Simulation summary

With DFT-r2SCAN, we obtain for NpCu2Sb2O4Se2 (C2/m) a closest Sb–O contact distance of 2.03 Å, a closest Np–O contact distance of 2.31 Å and a closest Cu–Se contact distance of 2.49 Å.

Calculations on CuTiPS5 (P-1) with r²SCAN+rVV10 yield an elastic constant C11 of 116 GPa, an elastic constant C12 of 7.5 GPa, an elastic constant C13 of 12.6 GPa, an elastic constant C22 of 29.2 GPa, an elastic constant C23 of 11.2 GPa and an elastic constant C33 of 53.3 GPa.

With r²SCAN+rVV10, we obtain for BiY2Sb (R-3m) an interband part of Im ε(ω) at a photon energy of 0.5 eV of 3.8, an interband part of Im ε(ω) at a photon energy of 0.75 eV of 0.70, an interband part of Im ε(ω) at a photon energy of 1 eV of 8.4, an interband part of Im ε(ω) at a photon energy of 1.25 eV of 16, an interband part of Im ε(ω) at a photon energy of 1.5 eV of 14 and an interband part of Im ε(ω) at a photon energy of 2 eV of 12.

Calculations on Ag3Pd2Mg4 (P-3m1) with DFT-r2SCAN yield an elastic constant C11 of 143 GPa, an elastic constant C12 of 69.8 GPa, an elastic constant C13 of 48.2 GPa, an elastic constant C33 of 154 GPa, an elastic constant C44 of 23.8 GPa and an elastic constant C14 of -25.9 GPa.

With r²SCAN+rVV10, we obtain for stannite-type HgCu2SiTe4 an EFG Vzz (Te) of 37.3 ×10²¹ V/m² and an EFG asymmetry parameter η at the Te site of 0.63.

With DFT-r2SCAN, we obtain for CaYMgZn (P4mm) a dip position in the reflection spectrum of 460 nm and a R_min at the reflectivity dip of 50 %.

With r²SCAN+rVV10, we obtain for Sn2Se3S (P-1) a Pugh ratio (K/G) of 1.65, a longitudinal speed of sound of 3.24 km s⁻¹, a speed of sound (transverse waves) of 1.88 km s⁻¹, a vm of 2.08 km s⁻¹, a TD of 209 K and an amorphous limit of the lattice thermal conductivity of 0.44 W/(m K).

With DFT-r2SCAN, we obtain for Mo2ScKO8 (P-3m1) a magnitude of CQ(Sc) of 6.51 MHz, a Sc NQR frequency ν_NQR (highest line) of 1.40 MHz, an EFG Vzz (Mo) of 1.82 ×10²¹ V/m², an EFG asymmetry parameter η at the Mo site of 0.00, a magnitude of CQ(Mo) of 0.968 MHz and a Mo NQR frequency ν_NQR (highest line) of 0.290 MHz.

With DFT-HSE06, we obtain for RhMgTeO6 (P-31c) a maximum absolute local magnetic moment on Rh (atomic-sphere integration) of 0.58 Bohr magnetons.

Calculations on IrPd3Ge2 (Ibam) with DFT-r2SCAN yield a mean atomic volume of 15.7 Å³/atom.

With DFT-r2SCAN, we obtain for Zn2BO3Cl (R-3c) an energy separation between the two highest valence bands of 0.00 eV.

With r²SCAN shifted to the HSE06 gap, we obtain for SnAmRa2O6 (Fm-3m) an α_dir(589 nm) of 0.00 per μm and a photovoltaic efficiency limit of a 0.5 μm film from direct optical transitions of 8.6 %.